Relaxed structures from a DFT study of a C dangling bond (backed by three Si) near the interface of Al2O3 on 4H-SiC(0001)

They can include metastable forms and reference structures, such as a clean host or a free molecule. Learned potentials proposed many of the starting structures, and made any amorphous part.

A reaction's end (Al50C75H4O81Si75), relaxed in HSE06:
285
Lattice="11.0974 0 0 -0.4268 11.0892 0 0.2194 0.2714 24.2736" pbc="T T T"
C 8.166 0.788 0.127
C 10.316 3.074 0.227
C 7.304 3.738 0.218
C 4.272 4.43 0.183
C 6.475 6.648 0.23
C 0.426 8.2 0.21
C 5.575 9.619 0.187
C 0.046 0.082 0.291
C 5.164 1.51 0.323
C 3.42 7.509 0.282
C 8.668 8.904 0.256
C 2.578 10.472 0.275
C 2.205 2.329 0.374
C 1.28 5.228 0.369
C 9.45 5.971 0.431
Si 6.474 0.257 0.81
Si 8.596 2.513 0.797
Si 4.729 6.184 0.773
Si 6.884 8.393 0.798
Si 0.45 1.832 0.886
Si 5.597 3.262 0.851
Si 7.721 5.441 0.908
Si 1.693 7.008 0.871
Si 3.91 9.203 0.908
Si 0.864 9.891 0.888
Si 8.99 10.673 0.86
Si 3.48 1.065 0.989
Si 2.625 4.048 1.005
Si 9.904 7.692 0.993
Si 10.697 4.733 1.058
C 6.461 0.29 2.728
C 8.592 2.515 2.728
C 4.727 6.219 2.71
C 6.898 8.432 2.717
C 3.464 1.052 2.832
C 0.483 1.797 2.78
C 5.595 3.263 2.755
C 7.724 5.465 2.793
C 1.742 6.961 2.777
C 9.873 7.7 2.846
C 3.882 9.2 2.781
C 0.906 9.919 2.779
C 9.014 10.661 2.758
C 2.609 4.019 2.851
C 10.71 4.735 2.888
Si 1.748 0.552 3.42
Si 9.861 1.297 3.395
Si 6.884 2.022 3.367
Si 3.905 2.784 3.437
Si 8.988 4.228 3.435
Si 6.01 4.991 3.391
Si 3.038 5.754 3.418
Si 8.152 7.198 3.409
Si 5.177 7.943 3.36
Si 2.179 8.685 3.413
Si 10.292 9.435 3.419
Si 7.308 10.156 3.379
Si 4.336 10.905 3.416
Si 0.902 3.505 3.463
Si 0.053 6.473 3.463
C 1.754 0.552 5.307
C 9.864 1.298 5.295
C 6.877 2.026 5.275
C 3.897 2.775 5.319
C 0.906 3.505 5.337
C 9.001 4.241 5.319
C 6.015 4.993 5.288
C 3.039 5.739 5.31
C 0.052 6.468 5.338
C 8.152 7.207 5.3
C 5.172 7.945 5.27
C 2.183 8.683 5.305
C 10.293 9.435 5.306
C 7.305 10.158 5.279
C 4.322 10.903 5.301
Si 6.455 0.301 5.913
Si 3.465 1.045 5.926
Si 0.475 1.78 5.938
Si 8.575 2.518 5.927
Si 5.609 3.267 5.92
Si 2.616 4.009 5.939
Si 10.715 4.739 5.945
Si 7.723 5.483 5.924
Si 4.746 6.228 5.924
Si 1.76 6.961 5.946
Si 9.861 7.707 5.928
Si 6.873 8.438 5.917
Si 3.894 9.176 5.922
Si 0.905 9.914 5.932
Si 9.007 10.661 5.918
C 6.446 0.298 7.798
C 3.464 1.047 7.808
C 0.48 1.778 7.82
C 8.571 2.52 7.815
C 5.612 3.272 7.806
C 2.616 4.005 7.823
C 10.717 4.738 7.826
C 7.734 5.49 7.805
C 4.748 6.227 7.813
C 1.759 6.952 7.829
C 9.864 7.709 7.804
C 6.87 8.439 7.804
C 3.889 9.178 7.816
C 0.909 9.907 7.815
C 9.006 10.662 7.803
Si 8.14 0.792 8.439
Si 5.177 1.543 8.423
Si 2.193 2.279 8.447
Si 10.283 3.004 8.435
Si 4.328 4.499 8.439
Si 9.439 5.99 8.443
Si 8.576 8.935 8.437
Si 10.723 11.134 8.433
Si 7.313 3.781 8.455
Si 1.329 5.226 8.461
Si 6.459 6.713 8.453
Si 3.465 7.453 8.454
Si 0.473 8.18 8.45
Si 5.596 9.665 8.457
Si 2.61 10.416 8.451
C 8.117 0.786 10.334
C 5.177 1.556 10.294
C 10.27 2.989 10.313
C 4.33 4.492 10.332
C 9.456 6.006 10.313
C 6.465 6.709 10.335
C 3.455 7.448 10.35
C 0.482 8.167 10.343
C 8.571 8.942 10.313
C 10.727 11.12 10.315
C 2.199 2.285 10.356
C 7.324 3.804 10.369
C 1.327 5.208 10.366
C 5.584 9.659 10.361
C 2.609 10.429 10.355
Si 0.474 1.765 10.897
Si 8.554 2.507 10.896
Si 5.625 3.271 10.916
Si 2.627 4.008 10.945
Si 10.685 4.729 10.939
Si 4.763 6.225 10.94
Si 0.906 9.885 10.95
Si 8.997 10.66 10.903
Si 6.402 0.298 10.976
Si 3.49 1.071 10.957
Si 7.785 5.55 11.032
Si 1.752 6.925 10.965
Si 9.855 7.728 10.957
Si 6.873 8.426 10.993
Si 3.876 9.17 10.954
H 0.498 1.719 12.371
H 4.735 6.197 12.43
O 10.568 4.66 12.521
O 9.075 10.739 12.536
O 6.174 0.349 12.605
O 3.637 1.166 12.634
O 8.438 2.445 12.559
O 5.619 3.198 12.589
O 2.788 4.024 12.626
O 1.835 6.88 12.627
O 9.745 7.906 12.609
O 6.91 8.294 12.591
O 3.753 9.264 12.605
O 0.887 9.685 12.593
O 7.993 5.724 12.658
Al 4.035 2.918 13.549
Al 8.11 7.432 13.549
Al 4.243 10.835 13.471
Al 9.563 1.042 13.748
Al 6.909 2.365 13.749
Al 9.366 4.09 13.663
Al 2.011 8.491 13.669
Al 10.161 9.439 13.683
Al 2.554 5.42 13.932
O 10.33 2.61 14.136
O 10.47 11.116 14.411
O 7.957 1.03 14.6
O 5.145 1.963 14.634
O 7.744 3.775 14.583
O 8.697 8.908 14.612
O 2.718 10.139 14.596
O 3.936 4.396 14.728
O 2.873 7.083 14.723
O 0.477 8.786 14.773
O 2.016 1.657 14.892
Al 1.081 11.033 14.876
O 1.269 4.541 14.957
Al 0.705 2.79 15.062
O 9.774 5.21 15.055
O 5.14 10.483 15.14
O 7.639 6.821 15.236
Al 7.966 5.139 15.718
Al 6.682 11.189 15.779
Al 0.146 5.482 15.979
Al 3.814 9.621 16.065
Al 4.739 1.375 16.239
Al 8.152 8.385 16.217
Al 4.439 4.389 16.416
Al 2.835 7.164 16.481
O 10.955 2.392 16.642
O 0.968 6.892 16.613
Al 0.372 8.621 16.599
O 0.577 10.671 16.626
O 6.224 4.375 16.759
O 4.523 8.012 16.824
O 2.303 8.883 16.846
O 6.397 1.386 16.893
O 7.363 10.017 16.894
O 3.464 11.124 17.026
O 4.046 2.77 17.133
O 9.704 8.463 17.152
O 8.886 5.069 17.318
O 3.249 5.535 17.262
Al 0.231 0.944 17.567
O 0.347 4.705 17.636
Al 6.846 2.95 17.696
O 7.288 7.451 17.711
Al 10.037 3.571 17.756
Al 1.916 10.439 17.859
O 8.527 2.631 18.092
Al 5.626 7.785 18.201
O 1.84 1.093 18.385
Al 1.88 5.165 18.415
Al 8.634 6.479 18.36
O 9.652 11.23 18.544
Al 3.275 2.107 18.575
O 0.579 9.063 18.629
Al 7.126 10.314 18.681
O 5.547 9.483 18.89
Al 9.896 9.067 18.977
O 10.628 2.622 19.242
O 2.373 3.55 19.203
O 2.701 9.986 19.346
Al 9.146 1.462 19.402
O 6.16 3.462 19.363
O 9.813 7.239 19.421
O 7.369 0.813 19.55
O 4.597 1.186 19.484
O 5.358 6.462 19.515
O 8.191 9.307 19.615
O 1.695 6.429 19.684
Al 4.308 10.466 19.677
O 8.128 5.514 19.767
Al 1.779 8.419 19.843
Al 6.471 5.118 19.948
Al 1.009 2.837 20.12
Al 5.915 2.052 20.457
O 3.37 8.121 20.622
Al 9.426 6.293 20.926
O 10.204 9.697 20.968
O 1.513 1.369 21.056
Al 4.426 6.887 21.061
O 9.612 1.156 21.205
O 0.68 4.178 21.2
Al 1.504 5.81 21.429
Al 8.513 9.189 21.414
O 4.506 10.32 21.441
Al 11.149 0.262 21.501
O 1.366 9.092 21.527
O 4.418 2.554 21.613
O 3.422 5.469 21.61
O 11.021 6.845 21.733
O 8.276 7.4 21.714
O 7.202 2.34 21.793
O 6.444 5.146 21.785
O 5.724 7.872 21.86
O 9.245 4.697 22.019
Al 3.023 9.327 22.05
O 7.261 10.358 21.973
Al 2.983 1.443 22.136
Al 8.253 0.941 22.384
Al 7.655 3.958 22.524
Al -0.014 8.529 22.531
Al 5.745 9.591 22.496
Al 3.94 4.064 22.626
Al 6.883 6.784 22.575
Al 10.838 4.219 22.742
O 2.757 10.963 23.049
O 3.531 8.058 23.146
O 9.352 9.14 23.133
O 0.377 0.338 23.152
O 2.609 2.814 23.194
O 1.224 5.265 23.23
H 5.359 1.777 23.503
H 9.721 6.29 23.617

A reaction's end (Al50C75H4O81Si75), relaxed in HSE06:
285
Lattice="11.0974 0 0 -0.4268 11.0892 0 0.2194 0.2714 24.2736" pbc="T T T"
C 8.169 0.789 0.124
C 10.32 3.071 0.215
C 7.305 3.734 0.219
C 4.304 4.444 0.177
C 6.48 6.649 0.239
C 0.428 8.192 0.214
C 5.579 9.618 0.185
C 0.04 0.071 0.297
C 5.143 1.519 0.252
C 3.425 7.507 0.265
C 8.67 8.897 0.258
C 2.578 10.472 0.27
C 2.193 2.318 0.425
C 1.304 5.202 0.371
C 9.456 5.962 0.429
Si 6.418 0.308 0.753
Si 8.595 2.504 0.796
Si 5.588 3.193 0.824
Si 4.737 6.188 0.786
Si 6.882 8.404 0.803
Si 0.438 1.815 0.911
Si 7.722 5.43 0.913
Si 1.702 7 0.856
Si 3.913 9.206 0.895
Si 0.871 9.892 0.889
Si 8.981 10.672 0.866
Si 3.548 1.071 0.954
Si 2.668 4.045 0.999
Si 9.905 7.688 0.999
Si 10.706 4.723 1.055
C 6.46 0.289 2.713
C 8.591 2.513 2.725
C 4.729 6.222 2.713
C 6.898 8.43 2.718
C 3.453 1.051 2.82
C 0.472 1.791 2.792
C 5.598 3.267 2.752
C 2.621 4.015 2.844
C 7.726 5.463 2.793
C 1.744 6.954 2.765
C 9.873 7.696 2.848
C 3.88 9.198 2.771
C 0.903 9.915 2.778
C 9.009 10.656 2.761
C 10.714 4.732 2.882
Si 1.752 0.549 3.416
Si 9.853 1.292 3.401
Si 6.876 2.017 3.357
Si 3.913 2.773 3.43
Si 8.989 4.224 3.432
Si 6.01 4.984 3.388
Si 3.042 5.75 3.416
Si 8.15 7.197 3.41
Si 5.176 7.946 3.359
Si 2.18 8.683 3.405
Si 10.289 9.434 3.419
Si 7.298 10.161 3.373
Si 4.335 10.912 3.4
Si 0.909 3.501 3.458
Si 0.055 6.47 3.459
C 1.752 0.549 5.307
C 9.861 1.295 5.298
C 6.877 2.025 5.272
C 3.897 2.772 5.316
C 0.909 3.504 5.333
C 9.002 4.239 5.317
C 6.016 4.994 5.288
C 3.039 5.737 5.308
C 0.054 6.466 5.334
C 8.152 7.206 5.3
C 5.171 7.946 5.269
C 2.183 8.68 5.3
C 10.292 9.433 5.306
C 7.303 10.157 5.278
C 4.319 10.902 5.294
Si 6.453 0.3 5.908
Si 3.464 1.043 5.92
Si 0.474 1.777 5.934
Si 8.572 2.517 5.925
Si 5.609 3.266 5.915
Si 2.618 4.006 5.935
Si 10.716 4.736 5.942
Si 7.723 5.482 5.922
Si 4.747 6.228 5.922
Si 1.761 6.96 5.943
Si 9.861 7.705 5.926
Si 6.872 8.439 5.915
Si 3.894 9.177 5.917
Si 0.904 9.913 5.928
Si 9.004 10.659 5.918
C 6.444 0.298 7.797
C 3.464 1.046 7.806
C 0.48 1.778 7.819
C 8.571 2.52 7.815
C 5.612 3.271 7.805
C 2.616 4.005 7.821
C 10.717 4.737 7.825
C 7.735 5.489 7.804
C 4.748 6.227 7.812
C 1.759 6.952 7.827
C 9.864 7.708 7.804
C 6.869 8.438 7.805
C 3.888 9.178 7.814
C 0.909 9.905 7.814
C 9.005 10.661 7.804
Si 8.138 0.791 8.437
Si 5.176 1.542 8.42
Si 2.193 2.278 8.444
Si 10.282 3.004 8.434
Si 4.328 4.499 8.435
Si 9.439 5.989 8.442
Si 0.473 8.18 8.449
Si 8.575 8.934 8.436
Si 2.61 10.416 8.449
Si 10.722 11.134 8.431
Si 7.313 3.78 8.453
Si 1.33 5.226 8.458
Si 6.459 6.712 8.452
Si 3.464 7.454 8.451
Si 5.595 9.665 8.455
C 8.116 0.786 10.334
C 5.177 1.557 10.293
C 10.27 2.991 10.316
C 4.33 4.493 10.33
C 9.457 6.007 10.315
C 6.465 6.708 10.337
C 3.454 7.449 10.35
C 0.482 8.168 10.344
C 8.57 8.942 10.314
C 10.727 11.12 10.314
C 2.198 2.286 10.355
C 7.325 3.805 10.369
C 1.327 5.209 10.365
C 5.583 9.658 10.363
C 2.608 10.431 10.357
Si 0.473 1.766 10.895
Si 8.554 2.508 10.895
Si 5.625 3.272 10.912
Si 2.627 4.009 10.942
Si 10.686 4.73 10.941
Si 4.763 6.225 10.938
Si 0.905 9.887 10.949
Si 8.996 10.661 10.901
Si 6.4 0.298 10.975
Si 3.49 1.074 10.956
Si 7.786 5.55 11.033
Si 1.752 6.925 10.963
Si 9.855 7.729 10.958
Si 6.872 8.426 10.993
Si 3.874 9.171 10.953
H 0.498 1.717 12.371
H 4.731 6.197 12.429
O 10.571 4.67 12.524
O 9.076 10.742 12.536
O 6.171 0.348 12.606
O 3.638 1.172 12.636
O 8.436 2.447 12.559
O 5.622 3.204 12.586
O 2.788 4.029 12.625
O 1.835 6.881 12.628
O 9.745 7.909 12.613
O 6.91 8.293 12.592
O 3.745 9.265 12.608
O 0.884 9.689 12.595
O 7.999 5.721 12.662
Al 4.041 2.931 13.543
Al 8.112 7.435 13.549
Al 4.238 10.839 13.466
Al 9.56 1.052 13.741
Al 6.91 2.375 13.749
Al 9.365 4.103 13.664
Al 2.012 8.5 13.665
Al 10.157 9.448 13.682
Al 2.552 5.431 13.924
O 10.328 2.619 14.132
O 10.462 11.124 14.415
O 7.956 1.037 14.6
O 5.149 1.986 14.637
O 7.747 3.781 14.59
O 8.697 8.913 14.615
O 2.716 10.147 14.6
O 3.936 4.41 14.725
O 2.869 7.094 14.723
O 0.479 8.804 14.783
O 2.009 1.658 14.899
Al 1.072 11.034 14.877
O 1.271 4.549 14.957
Al 0.703 2.797 15.057
O 9.775 5.21 15.073
O 5.133 10.505 15.145
O 7.643 6.825 15.24
Al 7.967 5.145 15.726
Al 6.684 11.194 15.778
Al 0.154 5.489 15.982
Al 3.808 9.637 16.064
Al 4.743 1.384 16.234
Al 8.154 8.389 16.218
Al 4.44 4.398 16.411
Al 2.834 7.177 16.478
O 10.947 2.407 16.639
O 0.972 6.903 16.617
Al 0.369 8.63 16.611
O 0.572 10.685 16.635
O 6.228 4.389 16.759
O 4.523 8.027 16.81
O 6.402 1.393 16.892
O 2.305 8.899 16.862
O 7.357 10.02 16.897
O 3.464 11.141 17.034
O 4.053 2.78 17.136
O 9.699 8.465 17.163
O 8.874 5.073 17.343
O 3.252 5.547 17.264
Al 0.224 0.963 17.567
O 0.35 4.718 17.644
Al 6.858 2.957 17.68
O 7.28 7.46 17.711
Al 10.043 3.579 17.76
Al 1.914 10.47 17.854
O 8.534 2.638 18.105
Al 5.619 7.806 18.186
O 1.833 1.129 18.384
Al 1.887 5.171 18.418
Al 8.606 6.48 18.38
O 9.649 11.234 18.541
Al 3.287 2.12 18.583
O 0.569 9.05 18.627
Al 7.121 10.318 18.684
O 5.533 9.497 18.89
Al 9.892 9.069 18.985
O 10.646 2.621 19.24
O 2.386 3.567 19.212
O 6.15 3.453 19.339
Al 9.157 1.465 19.411
O 9.801 7.224 19.439
O 2.651 10.048 19.368
O 7.368 0.818 19.548
O 4.591 1.191 19.517
O 5.343 6.483 19.497
O 8.185 9.305 19.619
O 1.709 6.43 19.703
Al 4.282 10.458 19.692
O 8.06 5.537 19.799
Al 1.776 8.44 19.837
Al 6.411 5.108 19.914
Al 1.035 2.809 20.118
Al 5.962 2.031 20.437
O 3.4 8.2 20.566
Al 9.404 6.288 20.936
Al 4.429 6.965 21.031
O 10.212 9.693 20.962
O 1.584 1.377 21.084
O 9.639 1.153 21.198
O 0.683 4.146 21.22
Al 1.53 5.786 21.424
Al 8.516 9.191 21.421
Al 11.184 0.264 21.504
O 1.362 9.024 21.536
O 4.498 10.354 21.455
O 4.466 2.661 21.602
O 3.494 5.524 21.592
O 7.251 2.343 21.746
O 8.256 7.385 21.723
O 6.267 5.058 21.814
O 11.015 6.772 21.783
O 5.734 7.901 21.848
O 9.188 4.698 21.997
O 7.272 10.368 21.967
Al 3.138 1.48 22.141
Al 3.009 9.352 22.062
Al 8.276 0.943 22.393
Al 7.645 3.91 22.544
Al 4.461 4.284 22.502
Al 5.747 9.633 22.505
Al 6.862 6.811 22.6
Al -0.018 8.502 22.554
Al 10.765 4.249 22.73
H 1.933 3.592 22.99
O 2.717 10.968 23.039
O 3.531 8.053 23.122
O 9.348 9.105 23.131
O 0.317 0.301 23.16
O 2.461 2.78 23.213
O 1.304 5.137 23.22
H 9.714 6.299 23.615
